| Crystal | Symmetry | System | Method | Result | experiment |
|---|---|---|---|---|---|
| Mo2C | Pnnm | (010) surface, 7.8 Å film | HSE06 | calculated energy gap 0.0 eV | bulk Mo2C (hexagonal, L'3 type, P63/mmc): band gap = 0 eV (a metal, no gap) |
| ordered NbAs0.25P0.75 | Pm, monoclinic | neutral Nb vacancy (V_Nb) (site 6 of 8), 32-atom supercell, elemental reference states | r2SCAN | defect formation enthalpy ΔHf 4.4 eV | - |